DFT results

[PBEsol] Co (space group Fm-3m), O adatom on the (111) surface, O in a mid-terrace fcc site on unreconstructed vicinal (332), coordinated to 3 terrace Co, close-packed B-type steps (triangular microfacet), terrace width 11.3 Å, one O per 7.3 Å of step (remark: not checked against measurements): energy relative to the most stable terrace site = 0.08 eV